Calculations on PtSnTe2Cl2 (R-3m) with r2SCAN+rVV10 yield a mean atomic volume of 28.8 A^3/atom.

With DFT (r2SCAN), we obtain for Ca8Pd (Fm-3m) a mean atomic volume of 39.7 A^3/atom.

Calculations on PbInSeI (R3m) with r2SCAN+rVV10 yield a mean atomic volume of 34.1 A^3/atom.

Calculations on GaBP2 (P-4m2) with DFT (r2SCAN) yield a mean atomic volume of 15.7 A^3/atom.